Computed values

DFT (LDA) run on K2NaCdF6 (space group I4/m), Al substituting for Cd, 1 in 4 (remark: doubtful: it includes the strain energy of another functional's geometry) finished: substitutional energy = -9.38 eV
DFT-PBEsol run on Ge3 Pd1 Sr1 (space group I4mm), point defect Cu_Pd, substitution level 1/5 finished: substitutional energy = 1.10 eV
r²SCAN+SOC run on As5 Sc1 Y4 (space group I4/m), point defect Ca_Sc, substitution level 1/4 (remark: doubtful: it includes the strain energy of another functional's geometry) finished: substitutional energy = 0.62 eV
PET-OMat-S (machine-learned potential) run on As3 Cd4 K1 (space group R3̄m), point defect Se_As (8-fold site), substitution level 1/12 finished: substitutional energy = -0.66 eV
rVV10 run on PbO (lead(II) oxide) (space group I4/m), point defect Bi_Pb, substitution level 1/12 finished: substitutional energy = 0.64 eV
PET-OMat-S (machine-learned potential) run on TiSiC2 (space group P3m1), B substituting for Si, 1 in 9 finished: substitutional energy = 2.56 eV
MACE-MPA-0 (machine-learned potential) run on Ca3 In4 Mg7 (space group P1̄), point defect Y_Ca (18-fold site), substitution level 1/6 finished: substitutional energy = -0.03 eV
r²SCAN+rVV10 run on As2 Ga4 In1 P3 (space group I4̄m2), point defect Ge_As, substitution level 1/6 finished: substitutional energy = 1.36 eV
DFT-PBEsol run on Cu1 Pt7 (space group Fm3̄m), point defect Fe_Cu, substitution level 1/4 (remark: doubtful) finished: substitutional energy = -0.36 eV
hybrid DFT (HSE06) run on Al1 As1 In1 P1 (space group I2₁2₁2₁), point defect Cd_Al, substitution level 1/8 (remark: doubtful: it includes the strain energy of another functional's geometry) finished: substitutional energy = 2.03 eV
r²SCAN+SOC run on C4 Hf2 Nb1 V1 (space group P1̄), point defect B_C (next to 3 Hf, 1 Nb and 2 V), substitution level 1/16 (remark: doubtful: it includes the strain energy of another functional's geometry) finished: substitutional energy = 0.56 eV
DFT (r2SCAN) run on Al3 Ge2 Mg3 Pt1 (space group P6̄2m), point defect Si_Ge, substitution level 1/6 finished: substitutional energy = 0.27 eV
PET-OMat-S (machine-learned potential) run on Al2 Nb1 Ti1 (space group I4̄m2), point defect Ga_Al (site 1 of 2), substitution level 1/18 finished: substitutional energy = -0.04 eV
SCAN+rVV10 run on In1 O3 Sc1 (space group R3), point defect Cd_In (site 1 of 2), substitution level 1/8 (remark: doubtful: it includes the strain energy of another functional's geometry) finished: substitutional energy = 3.45 eV
DFT-PBEsol run on D024 TiPd₃ (space group P6₃/mmc), point defect Sb_Ti (site 2 of 2), substitution level 1/12 finished: substitutional energy = 1.24 eV
rVV10 run on Pt2 S3 Se3 Zr1 (space group P3m1), point defect Te_Se (site 2 of 3), substitution level 1/12 finished: substitutional energy = 0.28 eV
hybrid DFT (HSE06) run on PdSe₂ (palladium diselenide) (space group Pbca), point defect Lu_Pd, substitution level 1/8 (remark: doubtful: it includes the strain energy of another functional's geometry) finished: substitutional energy = -3.01 eV
hybrid DFT (HSE06) run on Ni4 P2 Zr1 (space group P4₂/mnm), point defect Nb_Zr, substitution level 1/4 finished: substitutional energy = 1.29 eV
PET-OMat-S (machine-learned potential) run on Mo2 S8 Ta1 V1 (space group Pmm2), point defect Nb_Mo (site 2 of 2), substitution level 1/4 (remark: doubtful: it includes the strain energy of another functional's geometry) finished: substitutional energy = -0.29 eV
hybrid DFT (HSE06) run on Au1 P1 Sr1 (space group P6₃/mmc), point defect Cd_Au, substitution level 1/8 (remark: doubtful: it includes the strain energy of another functional's geometry) finished: substitutional energy = 1.44 eV
DFT (r2SCAN) run on Au1 Pd2 Zr1 (space group I4/mmm), point defect Cu_Pd, substitution level 1/16 finished: substitutional energy = 1.10 eV
DFT-PBEsol run on O5 Ti4 (space group I4/m), point defect Pb_Ti, substitution level 1/16 finished: substitutional energy = 6.60 eV
DFT (LDA) run on Al1 As1 Ga3 Sb3 (space group P1), point defect Te_Sb (site 2 of 3), substitution level 1/12 (remark: doubtful: it includes the strain energy of another functional's geometry) finished: substitutional energy = 0.20 eV
DFT (r2SCAN) run on Al1 Fe1 Hf1 Pt1 (space group F4̄3m), point defect Zn_Al, substitution level 1/8 finished: substitutional energy = 1.03 eV